Simulation summary

We ran r2SCAN+D3(BJ) on C<sub>14</sub>H<sub>20</sub>CuF<sub>12</sub>N<sub>2</sub>O<sub>2</sub> in P2/c (pressure: 1.5 GPa) and found that its net spin moment is 0.02 μ_B/atom.